DFT results

monoclinic Cd1 Cl1 Ga1 S2 (P2/m); MACE-MPA-0 (machine-learned potential); lowest zone-center optical phonon frequency (negative if imaginary) -32.99 1/cm
monoclinic Mn1 Ni1 O4 Pd2 (P2/m); SevenNet-0 (machine-learned potential); lowest zone-center optical phonon frequency (negative if imaginary) -107.9 1/cm